DFT results

Within DFT (r2SCAN), KLiN2Sn (P-4m2) is found to have a hole eff. mass (directional harmonic avg.) of 1.777 mₑ.

NaS2Yb (R-3m) was studied in mBJ+SOC (remark: 4f levels left out), where its hole eff. mass (directional harmonic avg.) equals 0.731 mₑ.

Ge3Si5 (P-43m) (+2.4% biaxial strain parallel to (111), zero out-of-plane strain) was studied in revPBE, where its hole eff. mass (directional harmonic avg.) equals 0.149 mₑ.

Within DFT-PBEsol, H5LiNa4 (I4/mmm) is found to have a hole eff. mass (directional harmonic avg.) of 0.760 mₑ, an arithmetic mean of the Voigt and Reuss shear moduli of 22.98 GPa, a Young's modulus E in the Hill approximation of 53.17 GPa, a C11 of 58.06 GPa and a C12 of 7.78 GPa.

GeSi3O8 (Immm) (+3% biaxial strain in the (010) plane) was studied in rev-vdW-DF2, where its hole eff. mass (directional harmonic avg.) equals 1.302 mₑ.

AlN6Sc5 (P31m) (same cell size and shape as Ga5AlN6) was studied in DFT (r2SCAN), where its hole eff. mass (directional harmonic avg.) equals 1.951 mₑ.

Within DFT-PBEsol, Cd2Mg3S3Se2 (R3m) is found to have a hole eff. mass (directional harmonic avg.) of 0.500 mₑ.

CsMnH3 (Pm-3m) was studied in DFT-PBEsol (remark: doubtful), where its hole eff. mass (directional harmonic avg.) equals 1.625 mₑ.

Within PBEsol+D3, MgO4Zn3 (P3m1) is found to have a hole eff. mass (directional harmonic avg.) of 0.674 mₑ.

HfO3Pb (Pm-3m) (same cell size and shape as PbTiO3) was studied in DFT-PBEsol, where its hole eff. mass (directional harmonic avg.) equals 0.380 mₑ.

O6Pb2TiZr (P4/mcc) was studied in PBE+U, where its hole eff. mass (directional harmonic avg.) equals 0.486 mₑ.

Within DFT-PBE, CO6Si2 (C2) is found to have a hole eff. mass (directional harmonic avg.) of 2.659 mₑ.

Within PBE+D3, SSeZn2 (R3m) is found to have a hole eff. mass (directional harmonic avg.) of 0.294 mₑ.

Within PBE+D3(BJ), S3Se5Sn4 (Cm) (+4.5% [001] uniaxial strain) is found to have a hole eff. mass (directional harmonic avg.) of 0.761 mₑ, a strain energy per atom of 3.468 meV atom⁻¹ and a σ_uniaxial (tensile > 0) of 0.928 GPa.

AlIn2N4Sc (P3m1) was studied in DFT-PBEsol, where its hole eff. mass (directional harmonic avg.) equals 0.544 mₑ, its arithmetic mean of the Voigt and Reuss shear moduli equals 56.84 GPa, its Young's modulus E in the Hill approximation equals 151.4 GPa, its C11 equals 233.4 GPa and its C12 equals 115.6 GPa.

Within DFT-PBEsol, AlAsIn2P2 (P3m1) is found to have a hole eff. mass (directional harmonic avg.) of 0.142 mₑ, an arithmetic mean of the Voigt and Reuss shear moduli of 33.85 GPa, a Young's modulus E in the Hill approximation of 87.12 GPa, a C11 of 119.1 GPa and a C12 of 45.01 GPa.

rhombohedral GeI3Rb (+3% biaxial strain parallel to (10-10), zero out-of-plane strain) was studied in vdW-DF-cx (remark: doubtful: the k-mesh, or the interpolation on it, may be too coarse), where its hole eff. mass (directional harmonic avg.) equals 0.126 mₑ and its strain energy per atom equals 7.251 meV atom⁻¹.

Within DFT-PBEsol, CsO (Immm) (+2% [001] uniaxial strain) is found to have a hole eff. mass (directional harmonic avg.) of 1.523 mₑ, a strain energy per atom of 1.257 meV atom⁻¹ and a σ_uniaxial (tensile > 0) of 0.866 GPa.

Within PBE+D3(BJ), SrSe (Fm-3m) (+3.6% shear strain between [001] and [110]) is found to have a hole eff. mass (directional harmonic avg.) of 0.430 mₑ.

Nb2O6Sr (P4/mmm) (+0.75% equibiaxial strain in (001)) was studied in DFT-PBEsol (remark: doubtful), where its hole eff. mass (directional harmonic avg.) equals 1.428 mₑ.

Al2O6PbZr (R32) was studied in DFT-PBEsol, where its hole eff. mass (directional harmonic avg.) equals 1.236 mₑ.

Within r²SCAN+rVV10, HfGeSi2O8 (Immm) is found to have a hole eff. mass (directional harmonic avg.) of 1.506 mₑ.

Within PBE+D3(BJ), As3Ga5P2 (R3m) (+2.25% strain along the [11-20] axis, no transverse cell relaxation) is found to have a hole eff. mass (directional harmonic avg.) of 0.113 mₑ.

AlO3Sc (R32) was studied in DFT (r2SCAN) (remark: doubtful), where its hole eff. mass (directional harmonic avg.) equals 1.738 mₑ.